Q: What does r2SCAN on r2SCAN+rVV10 geometries give for an N atom (in C6H18N3Sn; bonded to 2 C and Sn, and to Hf of the surface; one of 2 alike) of the adsorbed product of the step Sn(NMe2)4 → Sn(NMe2)3* + NMe2* on bare (-111) surface of monoclinic HfO2 (coverage 0.76 × 10¹⁴ cm⁻²) (remark: the product may have lower forms)?
A: The ground-state q_Bader(N) is -1.26 e, the Q_Bader of N (final state, incl. core-hole charge) is -1.20 e, the screening electrons gained by the adsorbate with the core hole (Bader count, which overstates charge transfer) is 0.22 and the full span of initial-state N 1s XPS shifts within the set of like atoms (highest − lowest) is 0.26 eV.

Task: estimate the r²SCAN result for a hafnium–oxygen defect pair (Hf_Si–O_i) in β-Si3N4 (charge -2, atom: N with 2 Si at 1.70 Å and 1 Hf at 2.03 Å, 2.0 Å from the defect).
Answer: N Bader charge q (ground state) -2.13 e and shift in the QTAIM atomic charge of N from its value in the defect-free crystal 0.18 e